Relaxed structures from a DFT study of Rh on Nb's site at the 1/2⟨111⟩ screw dislocation in Nb (Im-3m)

They can include metastable forms and reference structures, such as a clean host or a free molecule. Learned potentials proposed many of the starting structures, and made any amorphous part.

The defect in the dipole's cell (Nb404Rh), relaxed in PBEsol with the first 222 atoms held:
405
Lattice="20.0833 -20.8592 1.4861 20.0833 20.8592 -1.4861 0 0 8.5031" pbc="T T T"
Nb 20.99 17.399 -1.175
Nb 11.526 10.426 -0.655
Nb 15.645 8.146 -0.403
Nb 15.648 12.7 -0.422
Nb 19.699 5.807 -0.261
Nb 19.711 10.424 -0.332
Nb 19.703 15.042 -0.294
Nb 15.62 3.591 -0.241
Nb 19.57 1.177 -0.067
Nb 6.013 5.881 -0.106
Nb 19.572 19.676 -0.13
Nb 15.473 -1.025 0.122
Nb 10.142 3.651 0.221
Nb 10.147 8.156 0.206
Nb 27.484 -3.616 0.392
Nb 4.822 -1.022 0.353
Nb 14.277 5.873 0.534
Nb 14.278 10.423 0.451
Nb 18.362 8.129 0.621
Nb 18.365 12.718 0.604
Nb 22.359 15.099 0.624
Nb 8.775 1.329 0.714
Nb 4.669 3.598 0.686
Nb 18.322 17.317 0.713
Nb 31.622 -5.887 0.841
Nb 18.316 3.533 0.764
Nb 22.243 1.089 0.862
Nb 14.212 1.311 0.86
Nb 18.139 -1.093 1.017
Nb 8.76 5.883 1.038
Nb 22.065 -3.538 1.114
Nb 35.714 -3.602 1.193
Nb 3.562 -3.392 1.203
Nb 7.447 -1.036 1.178
Nb 22.019 -8.134 1.258
Nb 26.105 -5.878 1.344
Nb 12.903 8.155 1.34
Nb 12.908 12.694 1.323
Nb 26.103 -10.428 1.428
Nb 3.401 1.272 1.47
Nb 12.898 3.611 1.486
Nb 17.011 10.423 1.508
Nb 17.003 5.857 1.586
Nb 21.047 12.747 1.558
Nb 17.01 14.989 1.551
Nb 30.235 -8.16 1.673
Nb 30.24 -3.655 1.658
Nb 10.145 -1.034 1.655
Nb 20.987 3.453 1.705
Nb 20.99 17.399 1.659
Nb 16.892 1.268 1.823
Nb 7.389 3.617 1.793
Nb 20.811 -1.182 1.946
Nb 20.809 -19.681 2.008
Nb 34.369 -5.885 1.985
Nb 20.682 -5.812 2.14
Nb 24.762 -3.595 2.12
Nb 12.847 -1.041 2.131
Nb 11.53 5.879 2.225
Nb 11.526 10.426 2.18
Nb 24.733 -12.705 2.3
Nb 24.736 -8.151 2.282
Nb 2.158 -1.094 2.29
Nb 6.077 1.315 2.434
Nb 15.645 8.146 2.431
Nb 15.648 12.7 2.413
Nb 28.855 -10.43 2.534
Nb 28.852 -5.884 2.488
Nb 19.711 10.424 2.502
Nb 19.703 15.042 2.541
Nb 11.511 1.324 2.578
Nb 15.62 3.591 2.593
Nb 19.699 5.807 2.573
Nb 6.013 5.881 2.729
Nb 19.572 19.676 2.705
Nb 19.57 1.177 2.767
Nb 32.993 -3.622 2.92
Nb 23.49 -1.273 2.89
Nb 19.394 -3.457 3.008
Nb 15.473 -1.025 2.956
Nb 10.147 8.156 3.04
Nb 23.378 -5.862 3.127
Nb 10.142 3.651 3.055
Nb 23.371 -14.994 3.162
Nb 23.37 -10.428 3.205
Nb 27.484 -3.616 3.227
Nb 4.822 -1.022 3.187
Nb 14.278 10.423 3.285
Nb 27.473 -12.699 3.39
Nb 27.478 -8.159 3.373
Nb 14.277 5.873 3.369
Nb 18.365 12.718 3.439
Nb 8.775 1.329 3.548
Nb 4.669 3.598 3.52
Nb 18.362 8.129 3.456
Nb 22.359 15.099 3.459
Nb 18.322 17.317 3.547
Nb 18.316 3.533 3.599
Nb 31.622 -5.887 3.676
Nb 22.243 1.089 3.696
Nb 14.212 1.311 3.694
Nb 22.065 -3.538 3.949
Nb 18.139 -1.093 3.851
Nb 8.76 5.883 3.872
Nb 22.059 -17.322 4
Nb 35.714 -3.602 4.027
Nb 3.562 -3.392 4.038
Nb 7.447 -1.036 4.012
Nb 22.019 -8.134 4.092
Nb 26.105 -5.878 4.179
Nb 12.903 8.155 4.175
Nb 12.908 12.694 4.157
Nb 26.103 -10.428 4.262
Nb 3.401 1.272 4.305
Nb 12.898 3.611 4.321
Nb 17.011 10.423 4.342
Nb 17.003 5.857 4.421
Nb 21.047 12.747 4.392
Nb 17.01 14.989 4.386
Nb 30.235 -8.16 4.508
Nb 30.24 -3.655 4.492
Nb 10.145 -1.034 4.489
Nb 20.987 3.453 4.539
Nb 20.99 17.399 4.494
Nb 7.389 3.617 4.627
Nb 16.892 1.268 4.657
Nb 20.809 -19.681 4.843
Nb 34.369 -5.885 4.819
Nb 20.811 -1.182 4.78
Nb 20.682 -5.812 4.975
Nb 24.762 -3.596 4.954
Nb 12.847 -1.041 4.966
Nb 11.526 10.426 5.014
Nb 24.733 -12.705 5.135
Nb 24.736 -8.151 5.116
Nb 2.158 -1.094 5.124
Nb 11.53 5.879 5.059
Nb 15.648 12.7 5.247
Nb 28.852 -5.884 5.322
Nb 6.077 1.315 5.268
Nb 15.645 8.146 5.265
Nb 19.711 10.424 5.336
Nb 28.855 -10.43 5.368
Nb 11.511 1.324 5.412
Nb 15.62 3.591 5.428
Nb 19.699 5.807 5.407
Nb 19.703 15.042 5.375
Nb 19.572 19.676 5.539
Nb 19.57 1.177 5.602
Nb 6.013 5.881 5.563
Nb 23.49 -1.273 5.725
Nb 32.993 -3.622 5.755
Nb 19.394 -3.457 5.843
Nb 15.473 -1.025 5.79
Nb 10.142 3.651 5.89
Nb 10.147 8.156 5.874
Nb 23.371 -14.994 5.996
Nb 23.37 -10.427 6.039
Nb 23.378 -5.862 5.961
Nb 4.822 -1.022 6.022
Nb 27.484 -3.616 6.061
Nb 14.278 10.423 6.12
Nb 27.473 -12.699 6.225
Nb 27.478 -8.159 6.207
Nb 14.277 5.873 6.203
Nb 18.362 8.129 6.29
Nb 18.365 12.718 6.273
Nb 22.359 15.099 6.293
Nb 8.775 1.329 6.382
Nb 18.316 3.533 6.433
Nb 4.669 3.598 6.355
Nb 18.322 17.317 6.382
Nb 31.622 -5.887 6.51
Nb 22.243 1.089 6.53
Nb 14.212 1.311 6.529
Nb 18.139 -1.093 6.686
Nb 8.76 5.883 6.706
Nb 22.059 -17.322 6.834
Nb 22.065 -3.538 6.783
Nb 7.447 -1.036 6.847
Nb 22.019 -8.134 6.926
Nb 35.714 -3.602 6.861
Nb 3.562 -3.392 6.872
Nb 26.105 -5.878 7.013
Nb 12.903 8.155 7.009
Nb 12.908 12.694 6.991
Nb 26.103 -10.428 7.097
Nb 3.401 1.272 7.139
Nb 12.898 3.611 7.155
Nb 17.011 10.423 7.177
Nb 21.047 12.747 7.226
Nb 17.01 14.989 7.22
Nb 30.235 -8.16 7.342
Nb 30.24 -3.655 7.327
Nb 10.145 -1.034 7.324
Nb 17.003 5.857 7.255
Nb 20.987 3.453 7.373
Nb 16.892 1.268 7.491
Nb 7.389 3.617 7.461
Nb 20.811 -1.182 7.614
Nb 20.809 -19.681 7.677
Nb 34.369 -5.885 7.653
Nb 20.682 -5.812 7.809
Nb 24.762 -3.595 7.789
Nb 12.847 -1.041 7.8
Nb 11.53 5.879 7.894
Nb 24.733 -12.705 7.969
Nb 24.736 -8.151 7.951
Nb 2.158 -1.094 7.958
Nb 6.077 1.315 8.103
Nb 28.855 -10.43 8.202
Nb 28.852 -5.884 8.157
Nb 11.511 1.324 8.247
Nb 32.993 -3.622 8.589
Nb 23.49 -1.273 8.559
Nb 19.394 -3.457 8.677
Nb 23.371 -14.994 8.831
Nb 23.378 -5.862 8.795
Nb 23.37 -10.427 8.874
Nb 27.478 -8.159 9.042
Nb 27.473 -12.699 9.059
Nb 22.059 -17.322 9.669
Nb 27.625 10.416 -0.608
Nb 23.684 8.081 -0.386
Nb 23.693 12.772 -0.4
Nb 34.169 3.391 -0.142
Nb 30.24 1.046 0.223
Nb 30.248 5.769 0.193
Nb 36.977 -1.274 0.409
Nb 26.317 8.072 0.417
Nb 26.315 12.778 0.419
Nb 11.457 -8.112 0.645
Nb 11.462 -3.394 0.558
Nb 26.299 3.373 0.576
Nb 22.357 5.751 0.649
Nb 22.373 10.428 0.581
Nb 32.932 1.051 0.707
Nb 36.816 3.395 0.686
Nb 7.541 -5.735 0.911
Nb 26.172 -1.313 1.017
Nb 32.845 5.75 0.965
Nb 18.022 -5.76 1.227
Nb 31.606 -1.326 1.164
Nb 28.927 8.08 1.212
Nb 18.025 -15.1 1.269
Nb 22.019 -12.723 1.279
Nb 18.012 -10.433 1.307
Nb 14.085 -3.377 1.294
Nb 28.921 3.391 1.316
Nb 14.065 -8.1 1.444
Nb 25.006 10.425 1.424
Nb 14.066 -12.786 1.469
Nb 35.555 1.025 1.532
Nb 24.996 5.725 1.488
Nb 24.994 15.131 1.472
Nb 21.046 8.103 1.57
Nb 10.164 -10.469 1.666
Nb 10.149 -5.754 1.671
Nb 24.912 1.022 1.753
Nb 31.55 3.412 1.943
Nb 6.209 -3.373 2.03
Nb 31.543 8.081 1.976
Nb 16.735 -3.394 2.119
Nb 28.875 -1.324 2.13
Nb 20.681 -15.048 2.177
Nb 20.673 -10.428 2.216
Nb 27.626 10.417 2.224
Nb 16.707 -12.776 2.293
Nb 16.687 -8.092 2.267
Nb 34.301 -1.314 2.281
Nb 27.628 5.734 2.275
Nb 12.76 -5.744 2.422
Nb 38.22 1.09 2.426
Nb 23.689 8.081 2.444
Nb 23.694 12.774 2.434
Nb 12.763 -10.457 2.473
Nb 27.542 1.041 2.574
Nb 23.648 3.386 2.587
Nb 8.84 -8.094 2.701
Nb 34.176 3.375 2.699
Nb 8.833 -3.387 2.767
Nb 30.239 5.756 3.041
Nb 19.39 -17.404 3.06
Nb 19.335 -8.107 3.146
Nb 30.243 1.046 3.055
Nb 19.338 -12.752 3.166
Nb 15.386 -5.732 3.215
Nb 36.978 -1.275 3.243
Nb 15.386 -15.121 3.252
Nb 15.376 -10.445 3.289
Nb 26.294 8.072 3.264
Nb 26.316 12.775 3.255
Nb 11.461 -3.393 3.393
Nb 26.3 3.375 3.411
Nb 22.371 10.427 3.413
Nb 11.455 -8.115 3.474
Nb 32.93 1.05 3.543
Nb 36.815 3.396 3.519
Nb 22.355 5.752 3.481
Nb 7.539 -5.732 3.748
Nb 32.842 5.744 3.802
Nb 26.171 -1.314 3.852
Nb 31.606 -1.325 4
Nb 18.026 -15.105 4.103
Nb 22.018 -12.723 4.112
Nb 18.014 -10.427 4.142
Nb 18.021 -5.759 4.062
Nb 14.086 -3.377 4.128
Nb 28.921 3.39 4.142
Nb 28.934 8.08 4.054
Nb 14.062 -12.787 4.304
Nb 14.074 -8.082 4.287
Nb 24.987 5.72 4.322
Nb 24.997 10.429 4.259
Nb 24.995 15.13 4.307
Nb 35.555 1.024 4.367
Nb 21.043 8.103 4.405
Nb 10.154 -10.453 4.514
Nb 10.151 -5.752 4.502
Nb 24.912 1.023 4.588
Nb 31.553 3.412 4.788
Nb 6.208 -3.371 4.864
Nb 31.54 8.079 4.877
Nb 20.68 -15.048 5.014
Nb 16.736 -3.392 4.953
Nb 28.874 -1.321 4.963
Nb 16.707 -12.776 5.12
Nb 20.672 -10.427 5.053
Nb 16.687 -8.092 5.101
Nb 34.301 -1.316 5.115
Nb 27.624 5.739 5.115
Nb 27.622 10.412 5.064
Nb 12.76 -10.453 5.311
Nb 12.758 -5.74 5.258
Nb 38.221 1.09 5.262
Nb 23.686 8.081 5.279
Nb 23.692 12.772 5.27
Nb 27.54 1.044 5.41
Nb 23.647 3.388 5.422
Nb 8.839 -8.09 5.528
Nb 34.177 3.377 5.526
Nb 8.833 -3.389 5.603
Nb 19.388 -17.405 5.895
Nb 30.238 1.048 5.891
Nb 30.236 5.763 5.881
Nb 19.334 -12.752 6.001
Nb 19.333 -8.106 5.981
Nb 15.383 -15.124 6.094
Nb 15.371 -10.442 6.129
Nb 15.385 -5.731 6.05
Nb 36.977 -1.274 6.077
Nb 26.294 8.072 6.093
Nb 26.316 12.775 6.089
Nb 11.462 -3.393 6.227
Nb 26.299 3.376 6.245
Nb 22.37 10.427 6.25
Nb 11.459 -8.115 6.319
Nb 22.355 5.752 6.317
Nb 32.932 1.047 6.375
Nb 36.817 3.392 6.354
Nb 7.539 -5.732 6.583
Nb 26.172 -1.313 6.685
Nb 32.838 5.757 6.651
Nb 31.605 -1.326 6.833
Nb 18.02 -15.101 6.938
Nb 22.014 -12.723 6.946
Nb 18.022 -5.758 6.897
Nb 28.93 8.081 6.888
Nb 18.005 -10.432 6.976
Nb 14.086 -3.375 6.964
Nb 28.928 3.406 6.981
Nb 14.069 -12.786 7.147
Nb 14.074 -8.084 7.113
Nb 24.999 10.424 7.093
Nb 24.995 15.129 7.142
Nb 35.555 1.026 7.204
Nb 24.989 5.725 7.157
Nb 21.042 8.103 7.238
Nb 10.149 -5.756 7.339
Nb 10.151 -10.458 7.35
Nb 24.911 1.024 7.423
Nb 31.551 3.407 7.617
Nb 6.21 -3.373 7.699
Rh 31.544 8.078 7.677
Nb 20.678 -15.049 7.847
Nb 16.735 -3.394 7.788
Nb 28.873 -1.322 7.798
Nb 20.67 -10.427 7.885
Nb 16.688 -8.088 7.936
Nb 34.3 -1.314 7.95
Nb 27.628 5.734 7.946
Nb 16.684 -12.776 7.968
Nb 12.76 -5.742 8.091
Nb 38.221 1.091 8.095
Nb 12.751 -10.467 8.159
Nb 27.541 1.045 8.24
Nb 23.647 3.388 8.257
Nb 8.848 -8.109 8.37
Nb 8.835 -3.389 8.436
Nb 19.389 -17.403 8.729
Nb 19.339 -12.752 8.83
Nb 19.334 -8.108 8.814
Nb 15.384 -15.124 8.926
Nb 15.384 -5.734 8.887
Nb 15.373 -10.441 8.961

The defect in the dipole's cell (Nb404Rh), relaxed in PBEsol with the first 222 atoms held:
405
Lattice="20.0833 -20.8592 1.4861 20.0833 20.8592 -1.4861 0 0 8.5031" pbc="T T T"
Nb 20.99 17.399 -1.175
Nb 27.617 10.427 -0.593
Nb 15.645 8.146 -0.403
Nb 23.689 8.079 -0.38
Nb 23.69 12.772 -0.394
Nb 19.699 5.807 -0.261
Nb 19.711 10.424 -0.332
Nb 19.703 15.042 -0.294
Nb 34.175 3.365 -0.151
Nb 15.62 3.591 -0.241
Nb 19.572 19.676 -0.13
Nb 15.473 -1.025 0.122
Nb 10.142 3.651 0.221
Nb 30.234 5.734 0.209
Nb 36.981 -1.276 0.408
Nb 4.822 -1.022 0.353
Nb 26.309 8.07 0.441
Nb 26.31 12.783 0.428
Nb 14.277 5.873 0.534
Nb 11.457 -8.085 0.644
Nb 11.462 -3.385 0.558
Nb 18.362 8.129 0.621
Nb 22.372 10.425 0.586
Nb 18.365 12.718 0.604
Nb 22.359 15.099 0.624
Nb 8.775 1.329 0.714
Nb 36.821 3.387 0.676
Nb 4.669 3.598 0.686
Nb 22.357 5.752 0.654
Nb 18.322 17.317 0.713
Nb 18.316 3.533 0.764
Nb 7.535 -5.726 0.917
Nb 14.212 1.311 0.86
Nb 32.847 5.721 0.962
Nb 3.562 -3.392 1.203
Nb 7.447 -1.036 1.178
Nb 28.925 8.08 1.235
Nb 18.022 -15.104 1.255
Nb 14.088 -3.372 1.294
Nb 14.072 -8.076 1.438
Nb 25.001 10.426 1.438
Nb 14.071 -12.788 1.451
Nb 35.56 1.017 1.526
Nb 3.401 1.272 1.47
Nb 12.898 3.611 1.486
Nb 24.992 5.721 1.502
Nb 17.011 10.423 1.508
Nb 24.991 15.132 1.475
Nb 17.003 5.857 1.586
Nb 21.045 8.102 1.573
Nb 21.047 12.747 1.558
Nb 10.149 -10.432 1.682
Nb 10.148 -5.739 1.67
Nb 10.145 -1.034 1.655
Nb 20.99 17.399 1.659
Nb 16.892 1.268 1.823
Nb 7.389 3.617 1.793
Nb 20.809 -19.681 2.008
Nb 6.207 -3.37 2.03
Nb 31.542 8.079 2.007
Nb 12.847 -1.041 2.131
Nb 27.617 10.427 2.242
Nb 16.691 -12.777 2.273
Nb 2.158 -1.094 2.29
Nb 27.621 5.722 2.292
Nb 12.761 -5.727 2.421
Nb 38.224 1.089 2.424
Nb 6.077 1.315 2.434
Nb 15.645 8.146 2.431
Nb 23.69 12.772 2.44
Nb 12.764 -10.432 2.472
Nb 23.689 8.079 2.455
Nb 19.711 10.424 2.502
Nb 19.703 15.042 2.541
Nb 11.511 1.324 2.578
Nb 15.62 3.591 2.593
Nb 19.699 5.807 2.573
Nb 8.84 -8.084 2.707
Nb 34.175 3.365 2.683
Nb 19.572 19.676 2.705
Nb 8.831 -3.384 2.768
Nb 15.473 -1.025 2.956
Nb 30.234 5.734 3.043
Nb 19.392 -17.403 3.054
Nb 10.142 3.651 3.055
Nb 15.39 -15.137 3.239
Nb 36.981 -1.276 3.243
Nb 4.822 -1.022 3.187
Nb 15.38 -10.431 3.275
Nb 26.309 8.07 3.276
Nb 26.31 12.783 3.262
Nb 11.462 -3.385 3.392
Nb 14.277 5.873 3.369
Nb 22.372 10.425 3.42
Nb 18.365 12.718 3.439
Nb 11.457 -8.085 3.478
Nb 8.775 1.329 3.548
Nb 36.821 3.387 3.51
Nb 4.669 3.598 3.52
Nb 22.357 5.752 3.488
Nb 18.362 8.129 3.456
Nb 22.359 15.099 3.459
Nb 18.322 17.317 3.547
Nb 18.316 3.533 3.599
Nb 14.212 1.311 3.694
Nb 7.535 -5.726 3.752
Nb 32.847 5.721 3.796
Nb 22.059 -17.322 4
Nb 3.562 -3.392 4.038
Nb 7.447 -1.036 4.012
Nb 18.022 -15.104 4.089
Nb 14.088 -3.372 4.128
Nb 28.925 8.08 4.069
Nb 14.071 -12.788 4.286
Nb 14.072 -8.076 4.272
Nb 3.401 1.272 4.305
Nb 12.898 3.611 4.321
Nb 24.992 5.721 4.336
Nb 17.011 10.423 4.342
Nb 25.001 10.426 4.272
Nb 24.991 15.132 4.309
Nb 35.56 1.017 4.36
Nb 17.003 5.857 4.421
Nb 21.044 8.102 4.407
Nb 21.047 12.747 4.392
Nb 10.149 -10.432 4.517
Nb 10.148 -5.739 4.504
Nb 10.145 -1.034 4.489
Nb 20.99 17.399 4.494
Nb 7.389 3.617 4.627
Nb 16.892 1.268 4.657
Nb 20.809 -19.681 4.843
Nb 31.542 8.079 4.841
Nb 6.207 -3.37 4.864
Nb 12.847 -1.041 4.966
Nb 16.691 -12.777 5.107
Nb 2.158 -1.094 5.124
Nb 27.621 5.722 5.127
Nb 27.617 10.427 5.076
Nb 12.764 -10.432 5.306
Nb 12.761 -5.727 5.255
Nb 38.224 1.089 5.258
Nb 6.077 1.315 5.268
Nb 15.645 8.146 5.265
Nb 23.689 8.079 5.289
Nb 19.711 10.424 5.336
Nb 23.69 12.772 5.275
Nb 11.511 1.324 5.412
Nb 15.62 3.591 5.428
Nb 19.699 5.807 5.407
Nb 19.703 15.042 5.375
Nb 8.84 -8.084 5.541
Nb 34.175 3.365 5.518
Nb 19.572 19.676 5.539
Nb 8.831 -3.384 5.602
Nb 15.473 -1.025 5.79
Nb 19.392 -17.404 5.888
Nb 10.142 3.651 5.89
Nb 30.234 5.734 5.878
Nb 4.822 -1.022 6.022
Nb 15.39 -15.137 6.073
Nb 15.38 -10.431 6.11
Nb 36.981 -1.276 6.077
Nb 26.309 8.07 6.11
Nb 26.31 12.783 6.096
Nb 11.462 -3.385 6.226
Nb 14.277 5.873 6.203
Nb 11.457 -8.085 6.313
Nb 36.821 3.387 6.344
Nb 22.357 5.752 6.322
Nb 18.362 8.129 6.29
Nb 22.372 10.425 6.254
Nb 18.365 12.718 6.273
Nb 22.359 15.099 6.293
Nb 8.775 1.329 6.382
Nb 18.316 3.533 6.433
Nb 4.669 3.598 6.355
Nb 18.322 17.317 6.382
Nb 14.212 1.311 6.529
Nb 7.535 -5.726 6.586
Nb 32.847 5.721 6.63
Nb 22.059 -17.322 6.834
Nb 7.447 -1.036 6.847
Nb 18.022 -15.104 6.923
Nb 3.562 -3.392 6.872
Nb 28.925 8.08 6.903
Nb 14.088 -3.372 6.962
Nb 14.071 -12.788 7.12
Nb 14.072 -8.075 7.106
Nb 3.401 1.272 7.139
Nb 25.001 10.426 7.107
Nb 24.991 15.132 7.143
Nb 35.56 1.017 7.195
Nb 12.898 3.611 7.155
Nb 24.992 5.721 7.171
Nb 21.045 8.102 7.242
Nb 17.011 10.423 7.177
Nb 21.047 12.747 7.226
Nb 10.148 -5.739 7.339
Nb 10.145 -1.034 7.324
Nb 17.003 5.857 7.255
Nb 10.149 -10.432 7.351
Nb 16.892 1.268 7.491
Nb 7.389 3.617 7.461
Nb 20.809 -19.681 7.677
Nb 6.207 -3.37 7.699
Nb 31.542 8.079 7.675
Nb 12.847 -1.041 7.8
Nb 16.691 -12.777 7.942
Nb 2.158 -1.094 7.958
Nb 27.621 5.722 7.961
Nb 12.764 -10.432 8.14
Nb 12.761 -5.727 8.089
Nb 38.224 1.089 8.092
Nb 6.077 1.315 8.103
Nb 11.511 1.324 8.247
Nb 8.84 -8.084 8.375
Nb 8.831 -3.384 8.437
Nb 19.392 -17.403 8.723
Nb 15.39 -15.137 8.907
Nb 15.38 -10.431 8.944
Nb 22.059 -17.322 9.669
Nb 11.519 10.427 -0.667
Nb 15.643 12.701 -0.424
Nb 23.645 3.385 -0.236
Nb 19.569 1.173 -0.064
Nb 6.011 5.883 -0.108
Nb 30.235 1.027 0.232
Nb 10.145 8.157 0.201
Nb 27.471 -3.64 0.403
Nb 14.274 10.427 0.446
Nb 26.292 3.363 0.589
Nb 32.935 1.03 0.701
Nb 31.597 -5.888 0.829
Nb 22.24 1.088 0.866
Nb 26.172 -1.33 1.035
Nb 18.142 -1.098 1.02
Nb 8.758 5.885 1.034
Nb 22.086 -3.543 1.127
Nb 18.035 -5.758 1.229
Nb 35.707 -3.603 1.192
Nb 31.603 -1.335 1.17
Nb 22.018 -12.717 1.274
Nb 18.016 -10.426 1.294
Nb 22.044 -8.123 1.262
Rh 26.107 -5.88 1.345
Nb 28.919 3.378 1.323
Nb 12.902 8.158 1.336
Nb 12.898 12.698 1.316
Nb 26.106 -10.414 1.421
Nb 30.219 -3.662 1.644
Nb 17.007 14.99 1.551
Nb 30.217 -8.155 1.656
Nb 20.985 3.454 1.707
Nb 24.906 1.019 1.765
Nb 31.55 3.378 1.946
Nb 34.36 -5.886 1.977
Nb 20.815 -1.185 1.954
Nb 20.711 -5.81 2.144
Nb 24.773 -3.607 2.13
Nb 16.742 -3.394 2.119
Nb 28.859 -1.346 2.146
Nb 20.678 -15.046 2.175
Nb 20.681 -10.423 2.215
Nb 11.529 5.882 2.223
Nb 11.518 10.43 2.169
Nb 24.732 -12.701 2.3
Nb 16.699 -8.085 2.258
Nb 24.754 -8.131 2.275
Nb 34.301 -1.323 2.277
Nb 15.645 12.702 2.41
Nb 28.844 -10.419 2.515
Nb 28.819 -5.888 2.464
Nb 27.532 1.028 2.59
Nb 23.644 3.387 2.597
Nb 6.011 5.883 2.726
Nb 19.569 1.177 2.77
Nb 32.982 -3.625 2.916
Nb 23.486 -1.264 2.903
Nb 19.406 -3.462 3.012
Nb 10.144 8.158 3.032
Nb 19.353 -8.101 3.142
Nb 23.406 -5.857 3.13
Nb 30.234 1.026 3.064
Nb 23.37 -14.993 3.162
Nb 19.335 -12.75 3.156
Nb 23.376 -10.427 3.208
Nb 15.394 -5.727 3.21
Nb 27.47 -3.624 3.216
Nb 14.275 10.429 3.281
Nb 27.47 -12.694 3.383
Nb 27.469 -8.154 3.352
Nb 26.292 3.365 3.424
Nb 32.933 1.029 3.536
Nb 31.615 -5.889 3.667
Nb 22.241 1.087 3.704
Nb 26.161 -1.326 3.864
Nb 18.142 -1.098 3.854
Nb 8.759 5.882 3.867
Nb 35.709 -3.603 4.025
Nb 22.085 -3.539 3.957
Nb 31.598 -1.335 4.004
Nb 22.017 -12.718 4.111
Nb 18.016 -10.426 4.128
Nb 22.046 -8.126 4.091
Nb 26.109 -5.876 4.141
Nb 18.032 -5.758 4.061
Nb 28.919 3.377 4.157
Nb 12.904 8.157 4.169
Nb 12.896 12.698 4.15
Nb 26.103 -10.415 4.253
Nb 17.008 14.99 4.386
Nb 30.218 -8.154 4.488
Nb 30.218 -3.666 4.474
Nb 20.986 3.453 4.541
Nb 24.906 1.023 4.601
Nb 34.363 -5.884 4.815
Nb 20.809 -1.184 4.788
Nb 31.55 3.378 4.78
Nb 20.677 -15.046 5.008
Nb 20.677 -10.422 5.048
Nb 20.689 -5.81 4.988
Nb 24.774 -3.605 4.965
Nb 16.739 -3.394 4.953
Nb 28.87 -1.334 4.985
Nb 11.524 10.427 5.004
Nb 24.735 -12.702 5.136
Nb 16.697 -8.084 5.092
Nb 24.753 -8.136 5.118
Nb 34.3 -1.324 5.112
Nb 11.53 5.88 5.057
Nb 15.644 12.702 5.245
Nb 28.83 -5.886 5.311
Nb 28.853 -10.437 5.361
Nb 27.532 1.027 5.422
Nb 23.644 3.387 5.434
Nb 19.568 1.175 5.607
Nb 6.012 5.882 5.562
Nb 23.485 -1.265 5.732
Nb 32.98 -3.623 5.751
Nb 19.405 -3.461 5.847
Nb 30.237 1.029 5.9
Nb 10.145 8.156 5.866
Nb 23.371 -14.993 5.999
Nb 19.335 -12.749 5.992
Nb 23.374 -10.43 6.034
Nb 19.351 -8.104 5.977
Nb 23.405 -5.858 5.964
Nb 15.39 -5.727 6.044
Nb 27.474 -3.631 6.062
Nb 14.275 10.426 6.115
Nb 27.471 -12.699 6.216
Nb 27.468 -8.146 6.194
Nb 26.294 3.363 6.259
Nb 32.937 1.032 6.37
Nb 31.614 -5.887 6.493
Nb 22.241 1.086 6.538
Nb 26.17 -1.326 6.701
Nb 18.141 -1.1 6.69
Nb 8.759 5.882 6.703
Nb 22.083 -3.546 6.797
Nb 31.603 -1.332 6.839
Nb 22.019 -12.716 6.946
Nb 22.045 -8.12 6.935
Nb 18.032 -5.758 6.896
Nb 35.709 -3.603 6.86
Nb 18.015 -10.425 6.963
Nb 26.106 -5.88 7.045
Nb 28.919 3.377 6.991
Nb 12.904 8.155 7.005
Nb 12.896 12.697 6.983
Nb 26.108 -10.415 7.092
Nb 17.007 14.99 7.22
Nb 30.214 -8.159 7.331
Nb 30.215 -3.665 7.318
Nb 24.907 1.014 7.435
Nb 20.988 3.449 7.376
Nb 34.362 -5.884 7.649
Nb 20.817 -1.189 7.623
Nb 31.55 3.378 7.615
Nb 20.679 -15.043 7.842
Nb 20.694 -5.81 7.813
Nb 24.771 -3.594 7.804
Nb 16.74 -3.394 7.789
Nb 28.873 -1.333 7.811
Nb 20.682 -10.42 7.883
Nb 16.696 -8.084 7.928
Nb 34.301 -1.324 7.947
Nb 11.53 5.879 7.891
Nb 24.735 -12.697 7.97
Nb 24.756 -8.14 7.959
Nb 28.825 -5.888 8.148
Nb 28.852 -10.437 8.188
Nb 27.533 1.029 8.259
Nb 32.979 -3.625 8.584
Nb 23.497 -1.284 8.579
Nb 19.404 -3.462 8.681
Nb 23.372 -14.991 8.832
Nb 19.336 -12.747 8.826
Nb 19.35 -8.101 8.809
Nb 23.422 -5.859 8.814
Nb 23.385 -10.41 8.879
Nb 15.391 -5.727 8.878
Nb 27.467 -8.142 9.033
Nb 27.472 -12.698 9.052
